single Ag adatom at a close-packed step on the Ir(100) surface; RPBE (remark: the same calculation in r2SCAN+rVV10 missed its lab check on barriers); migration barrier on the upper terrace, by hopping: 0.375 eV; Ea for hopping along the step foot: 0.250 eV; step-down diffusion barrier via the hopping mechanism, relative to the upper-edge site: 0.511 eV; ΔEES for the hopping mechanism, ETS(descent) − ETS(terrace): 0.117 eV